{"compound": "SnB2TiO6", "space_group": "R-3", "system": "biaxially strained by +1.6% in the (11-20) plane", "method": "PBEsol", "remark": "without LO-TO splitting", "maximum zone-center phonon frequency (no LO-TO splitting) [1/cm]": 1200}